| Formula | Case | Theory | Remark | Result |
|---|---|---|---|---|
| clean (100) surface of TiN | surface Ti atom (bonded to 5 N, and to N of the adsorbate; 0.1 Å below the adsorbate-free surface's top heavy atom) beside intact adsorbed SiH3(NMe2), coverage 0.86 per nm² | PBEsol ΔSCF on r2SCAN+rVV10 geometries | its lab check passed, but had no case like this | core-level Ti 2p3/2 binding-energy shift (relative to the substrate's own line) 0.01 eV |
| pristine (110) facet of rutile-type TiO2 | surface Ti atom (bonded to 5 O, and to N of the adsorbate; 1.0 Å below the adsorbate-free surface's top heavy atom) beside the adsorbed product of the step NH3 → NH2* + H* (NH3 dissociates at a bond to H), coverage 0.87 per nm² | PBEsol ΔSCF on r2SCAN+rVV10 geometries | the product may have lower forms; less sure, as electrons probably drifted into a level that the hole pulls down; less sure for a transition metal in a compound | core-level Ti 2p3/2 binding-energy shift (relative to the substrate's own line) 0.10 eV |
| uncovered (0001) face of cobalt | Ti atom (in Cl3Ti; bonded to 3 Cl, and to 2 Co of the surface) of the adsorbed product of the step TiCl4 → TiCl3* + Cl*, coverage 1.19 per nm² | PBEsol ΔSCF on r2SCAN+rVV10 geometries | not checked against measurements; the product may have lower forms; about the mean of a spin-split line; less sure for a transition metal in a compound | core-level Ti 2p3/2 binding-energy shift (relative to Ti bonded to 4 Cl in gaseous TiCl4, after adding the adsorbate-free surface's work function) -4.71 eV |
| clean (001) face of TiSi2 in the C54 structure | surface Ti atom (bonded to 7 Si, and to Cl of the adsorbate; 0.1 Å above the adsorbate-free surface's top heavy atom) beside reacted AlMeCl2 (inserted into a surface bond), coverage 0.64 per nm² | RPBE ΔSCF on r2SCAN+rVV10 geometries | its lab check passed, but had no case like this; the thin slab distorts; the surface is metastable, as it has a lower form; other products may be lower | core-level Ti 2p3/2 binding-energy shift (relative to the substrate's own line) 0.62 eV |